Computed values

RPBE//rev-vdW-DF2 gives the reaction Mo((CH3)3CN)2(N(CH3)2)2* → Mo((CH3)3CN)(N(CH3)2)2* + (CH3)3CN* on Mo(321) precovered with 5.4 CO per nm² (1.67 nm² cell) (remark: the barrier may be far too high, as the path may not begin at the reactant's lowest pose; the layer rearranges into a higher form than its reference, and a lower one may exist) an energy of the transition state relative to the gas-phase reactant of 2.42 eV. optB88-vdW//rev-vdW-DF2 gives SiH₂I₂(ads) → SiH₂I(ads) + I(ads) over F-precovered (12.3 per nm²) Ru/Si-terminated RuSi(110) of the CsCl type (surface cell area 0.97 nm²) (remark: the same calculation in rev-vdW-DF2 missed its lab check on clean surfaces' barriers; the layer has a lower arrangement that the search missed; the surface itself rearranges; counts from the reactant's rearranged layer; the top may be too high, as its layer is in a higher form than the reactant's; may include a further rebuilding of the surface; only an estimate, as no saddle converged; further bonds break past the saddle) an energy of the transition state relative to the gas-phase reactant of 0.78 eV. optB88-vdW//rev-vdW-DF2 gives the reaction HCOOH* → HCO* + OH* on Ru(0001) precovered with 0.6 cymene per nm² (1.59 nm² cell, cymene: p-cymene) (remark: the same calculation in rev-vdW-DF2 missed its lab check on clean surfaces' barriers; any barrier to entering the layer is left out) an energy of the transition state relative to the gas-phase reactant of -0.57 eV. RPBE//rev-vdW-DF2 gives the reaction Ir(C2H4)2(Cp)* → Ir(cyclo[CCHCHCHCH])(C2H4)2* + H* on Ir(211) precovered with 7.7 O per nm² (surface cell area 1.82 nm²) (remark: any barrier to entering the layer is left out) an energy of the transition state relative to the gas-phase reactant of 1.10 eV. rev-vdW-DF2 predicts that the reaction Rh(Me-amd)(CO)2* → Rh(Me-amd)(CO)* + CO* on Rh(111) precovered with 6.4 CH3 per nm² (1.57 nm² cell, Me-amd: N,N'-dimethylacetamidinate) (remark: this method missed its lab check on clean surfaces' barriers; the saddle has no imaginary mode on a rigid slab; any barrier to entering the layer is left out) has an energy of the transition state relative to the gas-phase reactant of -2.37 eV.